First-principles data

According to MEAM (force field), PdCo8 in I4/mmm (+2% biaxial strain in the (001) plane) (remark: without LO-TO splitting) has a highest-frequency Γ mode without LO–TO splitting of 294 cm-1.
At the DFT-HSE06 level, NaGdSe2 in R-3m (-2.4% biaxial strain in the (0001) plane, other dimensions held) (remark: without LO-TO splitting) shows a highest-frequency Γ mode without LO–TO splitting of 197 cm-1.